We ran r2SCAN + spin-orbit coupling on holes in TbTaO4 (P2/c) and found that its thermoelectric power (TEP) at 900 K with doping of 1e+18 per cubic centimetre is 805 μV/K, its thermoelectric power (TEP) at 900 K with doping of 1e+19 per cubic centimetre is 606 μV/K, its thermoelectric power (TEP) at 900 K with doping of 1e+20 per cubic centimetre is 410 μV/K and its thermoelectric power (TEP) at 900 K with doping of 1e+21 per cubic centimetre is 229 μV/K.

When p-type transport in GaZnAsS (R3m, No. 160) is calculated with r2SCAN + spin-orbit coupling, the thermoelectric power (TEP) at 900 K with doping of 1e+18 per cubic centimetre is 602 μV/K, the thermoelectric power (TEP) at 900 K with doping of 1e+19 per cubic centimetre is 406 μV/K, the thermoelectric power (TEP) at 900 K with doping of 1e+20 per cubic centimetre is 229 μV/K and the thermoelectric power (TEP) at 900 K with doping of 1e+21 per cubic centimetre is 91 μV/K.

We ran r2SCAN + spin-orbit coupling on n-type conduction in BeZn4S5 (I-4m2, No. 119) and found that its thermoelectric power (TEP) at 900 K with doping of 1e+18 per cubic centimetre is -464 μV/K, its thermoelectric power (TEP) at 900 K with doping of 1e+19 per cubic centimetre is -272 μV/K and its thermoelectric power (TEP) at 900 K with doping of 1e+20 per cubic centimetre is -123 μV/K.

When p-type transport in Be2Ge2As3P (C2, No. 5) is calculated with r2SCAN + spin-orbit coupling (remark: The undoped crystal's own electrons and holes change the coefficient by 10 μV/K or more up to 10¹⁸ per cm³ at 900 K, and the second set's often at heavier doping and lower temperature too. Those values hang on the gap, and on giving electrons and holes the same relaxation time. r2SCAN usually makes a gap too narrow. HSE06 gives these bands a gap of 1.24 eV), the thermoelectric power (TEP) at 900 K with doping of 1e+18 per cubic centimetre is 534 μV/K, the thermoelectric power (TEP) at 900 K with doping of 1e+19 per cubic centimetre is 422 μV/K, the thermoelectric power (TEP) at 900 K with doping of 1e+20 per cubic centimetre is 239 μV/K and the thermoelectric power (TEP) at 900 K with doping of 1e+21 per cubic centimetre is 99 μV/K.

When holes in SnP3O9 (P312) is calculated with r2SCAN + spin-orbit coupling (remark: The holes are so heavy that they may hop rather than move in bands, which the calculation assumes), the thermoelectric power (TEP) at 900 K with doping of 1e+18 per cubic centimetre is 731 μV/K, the thermoelectric power (TEP) at 900 K with doping of 1e+19 per cubic centimetre is 532 μV/K, the thermoelectric power (TEP) at 900 K with doping of 1e+20 per cubic centimetre is 332 μV/K and the thermoelectric power (TEP) at 900 K with doping of 1e+21 per cubic centimetre is 115 μV/K.

We ran r2SCAN + spin-orbit coupling on n-type conduction in Ga2CaO4 (Ama2, No. 40) and found that its thermoelectric power (TEP) at 900 K with doping of 1e+18 per cubic centimetre is -514 μV/K, its thermoelectric power (TEP) at 900 K with doping of 1e+19 per cubic centimetre is -318 μV/K and its thermoelectric power (TEP) at 900 K with doping of 1e+20 per cubic centimetre is -140 μV/K.

We ran r2SCAN + spin-orbit coupling on electrons in Fe3Al2Si3 (P-1) (remark: The undoped crystal's own electrons and holes change the coefficient by 10 μV/K or more up to 10¹⁸ per cm³ at 300 K, up to 10²⁰ at 600 K and up to 10²¹ at 900 K, and the second set's often at heavier doping and lower temperature too. Those values, of which some even have their sign reversed, hang on the gap, and on giving electrons and holes the same relaxation time. HSE06 gives these bands a gap of 1.00 eV) and found that its thermoelectric power (TEP) at 900 K with doping of 1e+18 per cubic centimetre is 190 μV/K, its thermoelectric power (TEP) at 900 K with doping of 1e+19 per cubic centimetre is 179 μV/K, its thermoelectric power (TEP) at 900 K with doping of 1e+20 per cubic centimetre is 18 μV/K and its thermoelectric power (TEP) at 900 K with doping of 1e+21 per cubic centimetre is -246 μV/K.

We ran HSE06 + spin-orbit coupling on p-type transport in TaTiScO6 (P4_2nm, No. 102) and found that its thermoelectric power (TEP) at 900 K with doping of 1e+18 per cubic centimetre is 719 μV/K, its thermoelectric power (TEP) at 900 K with doping of 1e+19 per cubic centimetre is 520 μV/K, its thermoelectric power (TEP) at 900 K with doping of 1e+20 per cubic centimetre is 324 μV/K and its thermoelectric power (TEP) at 900 K with doping of 1e+21 per cubic centimetre is 143 μV/K.

We ran HSE06 + spin-orbit coupling on n-type conduction in MoO2Br2 (Cc, No. 9) and found that its thermoelectric power (TEP) at 900 K with doping of 1e+18 per cubic centimetre is -750 μV/K, its thermoelectric power (TEP) at 900 K with doping of 1e+19 per cubic centimetre is -552 μV/K, its thermoelectric power (TEP) at 900 K with doping of 1e+20 per cubic centimetre is -357 μV/K and its thermoelectric power (TEP) at 900 K with doping of 1e+21 per cubic centimetre is -190 μV/K.

We ran HSE06 + spin-orbit coupling on n-type conduction in InBiO4 (P2/c, No. 13) and found that its thermoelectric power (TEP) at 900 K with doping of 1e+18 per cubic centimetre is -410 μV/K, its thermoelectric power (TEP) at 900 K with doping of 1e+19 per cubic centimetre is -221 μV/K and its thermoelectric power (TEP) at 900 K with doping of 1e+20 per cubic centimetre is -77 μV/K.

We ran HSE06 + spin-orbit coupling on n-type conduction in SnBeCu2Te4 (I-4, No. 82) and found that its thermoelectric power (TEP) at 900 K with doping of 1e+18 per cubic centimetre is -176 μV/K, its thermoelectric power (TEP) at 900 K with doping of 1e+19 per cubic centimetre is -369 μV/K, its thermoelectric power (TEP) at 900 K with doping of 1e+20 per cubic centimetre is -209 μV/K and its thermoelectric power (TEP) at 900 K with doping of 1e+21 per cubic centimetre is -82 μV/K.

When p-type transport in Ga7ScN8 (Cm, No. 8) is calculated with r2SCAN + spin-orbit coupling, the thermoelectric power (TEP) at 900 K with doping of 1e+18 per cubic centimetre is 808 μV/K, the thermoelectric power (TEP) at 900 K with doping of 1e+19 per cubic centimetre is 609 μV/K, the thermoelectric power (TEP) at 900 K with doping of 1e+20 per cubic centimetre is 411 μV/K and the thermoelectric power (TEP) at 900 K with doping of 1e+21 per cubic centimetre is 218 μV/K.